DFT results

PBEsol predicts that the band of the bend of OH bonded to Hf and Si (mixed with the Si-O stretch of O bonded to Hf and Si; the higher in wavenumber of 2 such; one mode per cell) at the reacting site after the step (O)2HfCl2* + H2O → (O)2HfCl(OH)* + HCl (earlier: HfCl4 binds at O-H and loses Cl as HCl, then the grafted group loses Cl as HCl to another O-H) on amorphous SiO2 with 4.1 OH per nm² (1.5 nm² cell) (remark: not checked against measurements; one small patch, and a learned potential made the glass; the product may have lower forms; rough, from few k-points) has a per-cell infrared absorption intensity summed over x and y in the surface plane of 600 km/mol.